Q: What does r2SCAN meta-GGA give for an ordered alloy formed by replacing 1 out of every 16 Ru atoms with Ti in Ru (space group P63/mmc) (P-6m2 Ru15Ti cell, zero net charge, [0001] tensile loading, transverse and shear stresses relaxed) (remark: not checked against measurements; run without spin, though a magnetic state lies lower at the highest stress; earlier instabilities weren't tested; the pure host has one before its peak)?
A: The ideal tensile strength σ_ideal at the first Cauchy stress maximum is 36.7 GPa, the ε_eng at peak tensile stress is 12.5 % and the Δσ_ideal/σ_ideal(pure host) is -19.4 %.

Task: estimate the r2SCAN ΔSCF on HSE06 geometries result for an O atom (bonded to 3 Al at 1.80 to 1.90 Å; 1.4 Å from the defect's centre; 4.7 Å into the amorphous Al2O3 from the interface) at an O vacancy (charge +2; 4.3 Å into the amorphous Al2O3 from the interface) in a stack of Al2O3/Si(001) interface (remark: atoms' shifts narrowly missed their lab check; one small model of the interface; includes a wider rearrangement of the stack; an unsure alignment).
Answer: O 1s chemical shift from the average binding energy in the bulk-like region of the amorphous Al2O3 in the absence of the defect 0.46 eV

Task: estimate the LAK on r2SCAN geometries result for an O atom (neighbours Ga at 1.83 Å (which has 4 O), Ga at 1.85 Å (5 O), Zn at 1.97 Å (4 O), Ga at 2.31 Å (4 O); 3.03 Å from the defect) at an O vacancy (charge 0; the missing O was bonded to 1 In and 2 Ga; nearest metals Ga at 1.5 Å, Ga at 1.6 Å, In at 2.3 Å, Zn at 2.9 Å and Zn at 2.9 Å) in amorphous InGaZnO_x (In/Ga/Zn molar ratio 1/2/1) (remark: such values missed their lab check; a learned potential made the glass).
Answer: C_Q (e²qQ/h) of ¹⁷O -2.63 MHz and EFG asymmetry parameter η 0.39

Task: estimate the r2SCAN ΔSCF result for an In atom (with a share of the trapped electrons; neighbours O at 2.17, 2.21 and 2.23 Å; nearest metal Zn at 2.85 Å; 1.56 Å from the defect) at an O vacancy holding one H (charge -1; as H on metal; the missing O was bonded to 1 In and 3 Zn; nearest metals In at 1.6 Å, Zn at 2.0 Å, Zn at 2.0 Å, Zn at 2.2 Å and Zn at 3.1 Å) in amorphous InGaZnO_x (In/Ga/Zn molar ratio 2/1/3) (remark: not checked against measurements; a learned potential made the glass; it may ionize in a larger cell; metals trap two of the electrons, and in HSE06 such forms are almost never as stable as charge +1; without the cell's charged background, about 0.2 eV higher per unit of positive charge).
Answer: In 3d core-level binding energy shift relative to the In average in the defect-free film -0.16 eV

Task: estimate the binary-encounter-Bethe (BEB) theory on G0W0 levels//ωB97X-D3(BJ) result for gaseous TaCl2 (name: tantalum dichloride) (remark: not checked against measurements; a ground state's spin is unsure).
Answer: total cross section for ionization by electron impact at 70 eV 12.5 Å², total cross section for ionization by electron impact at 100 eV 11.8 Å², total cross section for ionization by electron impact at 200 eV 9.03 Å², total cross section for ionization by electron impact at 500 eV 5.15 Å² and total cross section for ionization by electron impact at 1000 eV 3.09 Å²

Q: What does PBEsol ΔSCF on r2SCAN+rVV10 geometries give for an N atom (bonded to C and N, and to Ta of the surface) of intact adsorbed benzotriazole on clean, distorted cubic TaN(100) surface (adsorbate coverage of 0.65 per nm²) (remark: its lab check passed, but had no case like this; the thin slab distorts; the surface is metastable, as it has a lower form; the slab is probably too thin, so it may be 0.4 eV off)?
A: The N 1s BE (vs. EF, one-point calibration to experiment) is 398.94 eV and the N 1s binding energy shift relative to the substrate peak is 0.30 eV.

Task: estimate the transition-state theory on PBEsol with r2SCAN+rVV10's prefactor result for a single Co atom adsorbed on Al(110) (remark: the same calculation in r2SCAN+rVV10 missed its lab check on barriers; the adatom is metastable, as it's lower once it enters or rearranges the surface; the prefactor is assumed, and may be tenfold off).
Answer: exchange rate per path with a surface atom at 25 °C 840000 s⁻¹, exchange rate per path with a surface atom at 100 °C 2e+07 s⁻¹, exchange rate per path with a surface atom at 250 °C 7.6e+08 s⁻¹ and exchange rate per path with a surface atom at 400 °C 5.7e+09 s⁻¹

Q: What does LAK on r2SCAN geometries give for Zn2SnO4 (P4122) with Ta on 6.25% of the Zn sites (1.5×10²¹ cm⁻³) (periodic array of neutral dopants, site beside 6 O, at the undoped r2SCAN lattice, site symmetry 1, no spin-orbit coupling) (remark: not checked against measurements; its carriers are neither clearly free nor bound)?
A: The computed centroid of the lowest majority-spin in-gap impurity band above the VBM is 0.11 eV, the computed bottom of the lowest-lying majority-spin impurity band within the bandgap, relative to the VBM is 0.00 eV, the computed top of the lowest impurity band in the majority-spin channel in the band gap, measured from the valence band maximum is 0.21 eV, the occupancy of the lowest majority-spin impurity band in the band gap is 100 %, the percentage of the lowest majority-spin impurity band in the gap residing on Ta is 1 % and the weight on atoms neighboring Ta of the lowest majority-spin impurity band in the band gap is 7 %.

Q: What does DFT (PBEsol) give for polar orthorhombic (Pca21) Hf0.5Zr0.5O2 with Y on 6.25% of the cation sites and P on 6.25% of the cation sites (stress-free, one quasi-random Hf14Zr14Y2P2O64 cell, lowest unconstrained path found for polarization reversal in 32 formula units) (remark: not checked against measurements; may be too low)?
A: The activation barrier for ferroelectric switching is 96.2 meV per formula unit.

Q: What does r2SCAN+rVV10 give for polar orthorhombic (Pca21) Hf0.5Zr0.5O2 with Sr on 6.25% of the cation sites and compensating vacancies on 3.12% of the O sites (film orientation (111), biaxial strain +2%, one Hf15Zr15Sr2O62 SQS, switching path: uniform, via Pbcm, oxygen through the cation planes) (remark: this method missed its lab check; real films switch at far lower fields)?
A: The Ec (intrinsic, max. path slope, forward) is 19.8 MV/cm and the Ec (intrinsic, max. path slope, backward) is 17.0 MV/cm.

Q: What does HSE06-D3(BJ)//r2SCAN+rVV10 give for the ligand transfer F* + AlCl3 → Cl* + AlFCl2, which hands Cl to a top Ga atom (originally bonded to 3 F and 2 O) on fluorinated β-Ga2O3(010) with 11.6 F/nm² (surface area of 1.37 nm² per cell) (remark: not checked against measurements; the surface is metastable, as it has a lower form)?
A: The energy of the most strongly bound state found relative to the separated reactants is -3.14 eV and the ΔE (most strongly bound state found → separated products) is 2.45 eV.

Task: estimate the r2SCAN molecular dynamics result for one impact of a neutral 5 eV O atom on reconstructed clean β-Si3N4(0001) (projectile launched perpendicular to the surface, aimed to miss nitrogen 0.8 Å deep by 1.78 Å and silicon 1.9 Å deep by 0.46 Å, 0 K substrate, depths taken from the highest host atom, negative above it) (remark: the total energy wasn't well conserved; one trajectory, not a mean).
Answer: instantaneous projectile kinetic energy (t = 1.1 fs) 5.18 eV, instantaneous projectile kinetic energy (t = 9.1 fs) 5.38 eV, instantaneous projectile kinetic energy (t = 16.8 fs) 5.37 eV, instantaneous projectile kinetic energy (t = 24.8 fs) 5.10 eV, instantaneous projectile kinetic energy (t = 31.3 fs) 0.22 eV and instantaneous projectile kinetic energy (t = 40.2 fs) 1.52 eV

Task: estimate the RPBE//r2SCAN+rVV10 result for the removal of one surface atom as NbI2(g) on Nb(110) slab, initially bare, with I surface coverage of 13.0 atoms per square nanometre (surface area of 0.92 nm² per cell) (remark: not checked against measurements; a rebuilt layer, which a real surface needn't reach; an upper bound).
Answer: lowest removal energy found among the sites, with any ligands supplied by the surface 2.28 eV

Q: What does rev-vdW-DF2 give for the reaction AlH(N(CH3)2)2* → Al(N(CH3)2)2* + H* on Al/Cu-terminated θ-CuAl2(101) (remark: this method puts whole depositions too far uphill)?
A: The ΔE_rxn (species adsorbed separately) is 0.18 eV.

Q: What does TASK give for interstitial O near the interface of amorphous HfO2 on amorphous Al2O3 (5.5 Å into the amorphous Al2O3 from interface 1, bonded to 1 Al + 1 O at charge +1, bonded to 3 Al at charge -2) (remark: one site in one model; not converged with the cell's size; the same calculation in HSE06 missed its lab check)?
A: The spacing of the (q/q−1) and (q+1/q) charge transition levels, U_eff = ε(q/q−1) − ε(q+1/q), at q = -1 is 0.35 eV.

Q: What does r2SCAN molecular dynamics give for the recoil ejection of Cu from the surface of initially bare Cu(111), then modified (added H: 27.3 per nm²) (kick along the outward normal to the Cu atom, which has 9 Cu-Cu and 4 Cu-H bonds to the surface and lies 0.98 Å below the highest atom, 0.66 nm² cell at 0 K, one trajectory after a recoil of 6.027 eV, the departing fragment being the kicked atoms with any ligands that hung on them, less any that have broken away) (remark: may be off, as the trajectory didn't conserve energy well)?
A: The sum of the atomic-sphere magnetic moments of the departing fragment at 13.58 fs is 0.00 Bohr magnetons, the sum of the atomic-sphere magnetic moments of the departing fragment at 24.33 fs is 0.00 Bohr magnetons, the sum of the atomic-sphere magnetic moments of the departing fragment at 37.48 fs is 0.00 Bohr magnetons, the sum of the atomic-sphere magnetic moments of the departing fragment at 50.68 fs is 0.00 Bohr magnetons, the sum of the atomic-sphere magnetic moments of the departing fragment at 66.08 fs is 0.00 Bohr magnetons and the sum of the atomic-sphere magnetic moments of the departing fragment at 83.69 fs is 0.00 Bohr magnetons.

Task: estimate the HSE06 hybrid DFT result for a manganese atom occupying a cadmium lattice site in cadmium telluride CdTe (remark: this method missed its lab check).
Answer: only stable charge state q 0.00 e

Task: estimate the ωB97M-V/SMD//B3LYP-D4 result for Ge–H oxidation in GeH(SiH3)2–H (SiGe model cluster) by ClO⁻(aq) (etchant conc. 1 M, single-step oxidation, 3 added explicit H₂O) (remark: this method missed its lab check).
Answer: electronic energy of the reactant complex relative to the isolated reactants -24.4 kJ mol⁻¹, electronic energy of the transition state relative to the separated reactants (Ge-O forms, H-O forms, Ge-H breaks and O-Cl breaks) 71.3 kJ/mol and electronic energy of the product complex relative to the isolated reactants -381.1 kJ mol⁻¹

Task: estimate the RPBE//r2SCAN+rVV10 result for the reaction O-H* + Si2Cl6 → O-Si(SiCl3)Cl2* + HCl (first ligand exchange; SiCl3 = trichlorosilyl) on chlorinated α-Al2O3(0001), 5.1 Cl (terminal) and 5.1 OH (bridging) per square nanometre (in-plane supercell area of 1.37 nm²) (remark: r2SCAN+rVV10 missed its lab check on barriers).
Answer: activation energy from the adsorbed state 4.15 eV, TS energy relative to isolated reactants 4.45 eV, reverse activation energy relative to the adsorbed products 0.89 eV and overall energy barrier including desorption (largest rise from any state to a subsequent one) 4.45 eV

Q: What does r2SCAN+rVV10 give for the etch step (*O)3Si(OH) + HF(g) → (*O)2SiF(OH) + *OH (HF breaking the Si-O back bond) on α-quartz SiO2 (10-10) slab, vicinal silanol coverage 7.6 nm⁻² (simulation cell of 1.31 nm²) (remark: charges from the smooth valence density)?
A: The Bader charge of the reacting O atom at the transition state is -1.54 e, the Bader charge of the reacting Si atom at the transition state is 3.24 e, the Bader charge of the reacting F atom at the transition state is -0.83 e and the Bader charge of the reacting H atom at the transition state is 0.70 e.

Q: What does HSE06 ΔSCF give for a Ga atom (bonded to 4 O at 1.84 to 1.87 Å; 2.4 Å from the defect's centre; 2.3 Å into the amorphous InGa3Zn2O8 from the interface) at an O vacancy with added H (charge +3; 4.2 Å into the amorphous InGa3Zn2O8 from the interface) in a stack of amorphous HfO2 on amorphous InGa3Zn2O8 (remark: atoms' shifts narrowly missed their lab check; one small model of the interface; includes a wider rearrangement of the stack; atoms move off their sites; the passivant doesn't stay bonded at the defect)?
A: The Ga 2p core-level shift relative to the same atom in the defect-free structure is 1.05 eV.

Task: estimate the r2SCAN ΔSCF on r2SCAN+rVV10 geometries result for a surface Al atom (bonded to F and 3 N; 1.7 Å below the adsorbate-free surface's top heavy atom; one of 3 alike) beside intact adsorbed SiMe3(NMe2) on AlN(0001) with 3/4 ML of F (1 ML = one per top-layer Al atom) (adsorbate coverage of 1.00 per nm²) (remark: its lab check passed, but had no case like this; the slab has an unscreened polarization field; the slab's own field lowers the top's lines by roughly 0.55 eV against the substrate's; its calibration, in a metal, may not carry over; a bond of the surface opens).
Answer: Al 2p3/2 core ionization energy (relative to the vacuum level of the surface with no adsorbate, calibrated using one experimental peak) 79.59 eV

Q: What does r2SCAN meta-GGA give for (Ca, Si) co-doped layered hexagonal AlN with 16.7% Ca and 16.7% Si on the cation sites, layers held flat (εxx = εyy = +3% referred to the wurtzite phase's (0001) plane, one SQS realization, Al32Ca8Si8N48) (remark: not checked against measurements)?
A: The film energy relative to the wurtzite-type film is 320.1 meV per formula unit.

Q: What does r2SCAN on r2SCAN+rVV10 geometries give for a surface Pt atom (bonded to 9 Pt, and to W of the adsorbate; 0.1 Å above the adsorbate-free surface's top heavy atom; one of 3 alike) beside the adsorbed product of the step WCl4* → WCl3* + Cl* (earlier: WCl5 dissociates at its bond to Cl) on adsorbate-free Pt(111) (adsorbate coverage of 0.94 per nm²) (remark: the program warned about the relaxation's electronic state; the product may have lower forms)?
A: The Q_Bader of Pt (ground state) is -0.16 e, the final-state Bader charge of Pt, including the core-hole charge is -0.10 e and the max–min spread in initial-state Pt 4f7/2 chemical shifts among like atoms is 0.06 eV.

Task: estimate the r2SCAN meta-GGA result for a Zn atom (bonded to 4 O; 2.47 Å from the defect) at interstitial H (charge -1; as a hydroxyl; nearest metals Ga at 2.4 Å, Zn at 2.5 Å, Zn at 2.5 Å, Ga at 2.8 Å and Ga at 3.0 Å) in non-crystalline Ga-Zn oxide of metal composition Ga:Zn = 1:1 (remark: such values missed their lab check; a learned potential made the glass; metals trap two of the electrons).
Answer: ⁶⁷Zn NQCC (C_Q) -20.6 MHz and EFG asymmetry parameter η 0.26

Q: What does HSE06 hybrid DFT give for a titanium atom occupying a hafnium lattice site adjacent to the nitrogen interstitial in baddeleyite-type HfO2 (spin magnetic moments of 0 and 1 μB in charge states -1 and -2, respectively, metastable in charge state -2) (remark: one charge is never the lowest (negative U); the host also self-traps holes; such energies were too low in their lab check)?
A: The Eem^vert (h⁺ capture, initial q = -2) is 3.11 eV and the E_opt (vertical), hole photoionization to the valence band from charge -1 is 5.23 eV.

Q: What does PBEsol on HSE06 geometries give for an aluminum atom occupying a zirconium lattice site adjacent to the hydrogen interstitial in monoclinic ZrO2 (space group P21/c) (charge -1, spin 1/2, about C1 symmetry, nucleus: Zr with 7 O at 2.08 to 2.41 Å, with the most spin) (remark: this charge is never the stable one)?
A: The Voronoi spin population of the atom is 0.252 electrons.

Task: estimate the HISS result for a tungsten atom occupying a hafnium lattice site adjacent to the hydrogen interstitial in hafnium zirconium oxide HfZrO4 (space group Pc) (spin magnetic moments of 2 and 1 μB in charge states -1 and -2, respectively, metastable in charge state -1).
Answer: mass-weighted structural difference ΔQ = (Σ mi ΔR_i²)^½ between charge states -1 and -2 4.65 amu^½ Å and largest atom displacement on changing charge state, -1/-2 0.56 Å

Q: What does HSE06 hybrid DFT give for N on O's site in amorphous InGaZnO4 (cooled at 270 K/ps) (at an O site originally bonded to Ga at 1.87 Å, Ga at 1.92 Å, In at 2.18 Å, Zn at 2.22 Å, Fermi level at the conduction band minimum, against ½N2 and ½O2) (remark: a learned potential made the glass; not checked against measurements, and a related check on crystals missed; one site in one model; may include the glass's own relaxation)?
A: The formation energy of the defect in the +1 charge state is 5.04 eV.

Q: What does r2SCAN meta-GGA give for C-for-Si substitutional defect at the coincidence heterointerface between C54 TiSi2(001) and bcc Ta(110) (one impurity atom per 1.18 nm², supercell of 6:15 surface unit cells, 10.7° in-plane rotation, 1.6% and 0.2% strain applied to tantalum, indexed with a < b < c) (remark: this method missed its lab check; an idealized interface, with no sites tried inside the Ta; a lower, rearranged form isn't counted; the conductor would break within itself first)?
A: The Rice-Wang change in cleavage work per impurity atom (negative when embrittling), impurity left on the TiSi2 side of the cleaved interface is -0.75 eV and the change in Griffith work of interfacial separation due to the solute, per unit area, solute on the TiSi2 free surface after cleavage is -0.10 J/m^2.

Q: What does harmonic transition-state theory on RPBE//rev-vdW-DF2 give for the reaction Mo(N(CH3)2)3(NH3)* → Mo(N(CH3)2)3(NH2)* + H* on Mo/N-terminated β-Mo2N(001) (remark: the barrier may be too low, as DFT didn't follow the whole path)?
A: The log10(kf/s⁻¹) at 200 °C is 0.0, the log10(kf/s⁻¹) at 300 °C is 2.1, the log10(kf/s⁻¹) at 400 °C is 3.5 and the log10 of the backward rate constant in site⁻¹ s⁻¹ at 300 °C and unit coverages is -8.0.

Q: What does ωB97M-V/SMD//B3LYP-D4 give for the reaction in which aqueous H2O2 oxidizes the silicon–silicon bond of the Si(OH)3-Si(SiH3)(GeH3)2 cluster model for SiGe (3 additional explicit water molecules, 1 M etchant, stepwise oxidation) (remark: this method missed its lab check)?
A: The G_rel of the reactant complex (RC) at 25 °C, with the infinitely separated reactants set to zero is 13.2 kJ mol⁻¹, the ΔG‡(TS1) vs. separated reactants (Si–O formation + H transfer, 25 °C) is 69.6 kJ mol⁻¹, the ΔG(INT) vs. separated reactants (adduct, 25 °C) is 69.6 kJ mol⁻¹, the relative free energy ΔG of transition state 2 (2 H transfers accompanying Si–O formation and rupture of Si–Si and O–O) at 25 °C with the separated reactants taken as zero is 95.4 kJ mol⁻¹ and the G(product complex) − G(separated reactants) at 25 °C is -505.9 kJ mol⁻¹.